## cubic Sc$_{2}$Ni (Fd$\bar{3}$m)
DFT (r2SCAN) results
ρ: 4.50 g/cm^3
decomposition energy ΔE$_{d}$ (compound minus competing phases): 16 meV per atom
cohesive energy (E$_{coh}$): 4.56 eV per atom
N(E$_{F}$): 0.83 per eV per atom

## trigonal NaLiSiB$_{3}$ (P$\bar{3}$m1)
hybrid DFT (HSE06) results
theoretical bandgap energy: 2.01 eV

## Mg6Ti9N16 (P2)
hybrid DFT (HSE06) results
theoretical smallest direct band-gap energy E$_{g}$,dir: 0.81 eV
ρ: 4.38 g/cm^3
decomposition energy ΔE$_{d}$ (compound minus competing phases): 72 meV per atom

## tetragonal Ca$_{2}$Ru$_{2}$Al$_{2}$B (I4/mmm)
DFT (r2SCAN) results
bulk modulus B$_{0}$: 74 GPa

## CrIr2 (Immm)
DFT (r2SCAN) results
theoretical bandgap energy: 0.00 eV

## tetragonal AgCu$_{2}$TaTe$_{2}$S$_{2}$ (I$\bar{4}$m2), H interstitial defect
r²SCAN, against HSE06's band edges results
E$_{C}$ − E$_{D}$: 1.20 eV
acceptor transition level relative to the valence band maximum: 1.01 eV
ionization energy of the deepest defect level, measured from the nearer band edge: 1.01 eV
H⁺ interstitial formation energy at the valence band edge: 1.11 eV

## monoclinic Ga$_{3}$Al$_{2}$O$_{6}$(AsO$_{4}$) (C2/m)
G0W0 from r²SCAN (with r²SCAN's spin-orbit coupling added) results
theoretical min. direct gap (G0W0, incl. SOC): 6.13 eV
theoretical direct QP gap minus fundamental QP gap (G_0W_0, SOC included): 0.00 eV

## monoclinic Na$_{2}$BiScTe$_{4}$ (P2/m)
r²SCAN+rVV10 results
ρ: 5.52 g/cm^3
decomposition energy ΔE$_{d}$ (compound minus competing phases): 11 meV per atom
cohesive energy (E$_{coh}$): 3.40 eV per atom

## Eu$_{2}$Hf$_{2}$O$_{7}$ pyrochlore
hybrid DFT (HSE06) results
theoretical bandgap energy: 3.02 eV

## monoclinic Zr$_{5}$Ge$_{3}$Te (C2/c)
DFT (r2SCAN) results
formation enthalpy: -0.93 eV per atom

## tetragonal LiBaSr$_{2}$CuSc$_{2}$O$_{5}$Te$_{2}$ (I$\bar{4}$m2)
DFT (r2SCAN) results
bulk modulus B$_{0}$: 80 GPa

## NaTi3W2N6 (R-3m)
DFT (r2SCAN) results
formation enthalpy: -1.26 eV per atom

## hexagonal ZrWC$_{2}$(10$\bar{1}$1) slab (P6$_{3}$/mmc)
DFT (r2SCAN) results
surface energy σ: 2.83 J m-2

## GdNi3 (R-3m)
DFT (r2SCAN) results
formation enthalpy: -0.32 eV per atom

## monoclinic Co$_{7}$Pt$_{3}$ (C2/m), neutral Pt vacancy
DFT (r2SCAN) results
net magnetic moment of the vacancy supercell relative to the pristine supercell: -0.36 μ_B

## cubic BeMoO$_{4}$ (Pm$\bar{3}$n)
DFT (r2SCAN) results
theoretical smallest direct band-gap energy E$_{g}$,dir: 4.31 eV